Q: What does HSE06 give for tetragonal GaAg2CaS4 (I-42m)?
A: The mean density of states in a window of roughly ±0.2 eV centred on EF is 0.239 states/eV per atom.

Q: What does PBEsol give for a neutral niobium-site vacancy (site 1 of 5) in orthorhombic Sn3PtNb12 (Pmmm) (32-site supercell, all Δμ = 0 relative to the elemental phases)?
A: The formation enthalpy is 2.45 eV.

Q: What does r²SCAN+D3(BJ)-ATM give for the (110) surface of tetragonal TaTi8 (I4/mmm) (film thickness 12.2 Å)?
A: The mean density of states in a window of roughly ±0.2 eV centred on EF is 1.886 states/eV per atom.

Q: What does LDA give for tetragonal NiCo4 (I4/m) (remark: doubtful: it includes the strain energy of another functional's geometry)?
A: The E_form is 0.05 eV atom⁻¹.